Simulation summary

* Fe3LaSi2 in P6/mmm, +1.2% biaxial strain in the (0001) plane: MACE-MPA-0 (machine-learned potential) cell volume per atom 15.3 Å3/atom
* Ga3GdO6 in Cm: MACE-MPA-0 (machine-learned potential) lowest ω_opt(Γ) (< 0 if imaginary) 53.21 cm^-1
* ScGaN2 in P3m1, on the lattice of GaAlN2: DFT (PBEsol) lowest ω_opt(Γ) (< 0 if imaginary) 113.3 cm^-1, direction-averaged optical dielectric constant 6.389, static refractive index n(0) averaged over directions 2.528, birefringence (ne − no) -0.024
* Ag3Au in Pmmn, +2.4% uniaxial strain along [010], other dimensions held: revPBE+D3(BJ) DOS within ~0.2 eV of EF 0.236 states/eV per atom
* GaAl3N4 in P-43m, -3% biaxial strain in the (001) plane, other dimensions held: DFT (PBE) elastic strain energy 28.86 meV per atom, mean in-plane stress (negative in compression) -14.49 GPa
* SnGeSi2O8 in Cmmm: DFT (PBEsol) average electron effective mass 0.30 m0
* Si2GeSn in P3m1: GFN1-xTB (tight binding) cell volume per atom 24.9 Å3/atom
* Cr2OSCl2 in Pmm2, on the lattice of Cr2OSBr2: r2SCAN+rVV10 maximum local spin moment 3.092 μB
* BiAgCl4, 2D form, +4% uniaxial strain along a shortest lattice vector, other dimensions held: DFT (PBEsol) elastic strain energy 5.447 meV per atom, uniaxial stress as force per unit width (positive for tension) 0.995 N/m
* Heusler SnAg2Li: r2SCAN meta-GGA DOS within ~0.2 eV of EF 0.220 states/eV per atom, Fermi-surface average of vF 12.60 10⁵ m/s
* SnZrN2Cl2, 2D form: GLLB-SC calculated Eg 3.08 eV
* AgCrS2 in R3m: DFT (PBE) B0 78 GPa